| compound | symmetry | system | functional | cell volume per atom [Å³/atom] |
|---|---|---|---|---|
| In₆N₃PAs₂ | P31m | at 8 GPa | PET-MAD-S 1.6 (machine-learned potential) | 19.4 |
| magnesium selenide | R3m | - | PBEsol+D3 | 25.9 |